Calculated properties

Calculations on an ordered monolayer of the sulfonic acid C6H6O3S (R-SO3H → RSO3* + ½ H2, R = phenyl) on clean Ni(111) (3.85 molecules per nm², 2 per cell) with r²SCAN+rVV10 on rev-vdW-DF2 geometries (remark: not checked against measurements; uncertain by about 0.2 μB) yield a change in the ferromagnetic slab's spin moment on coating of 0.2 μB per molecule.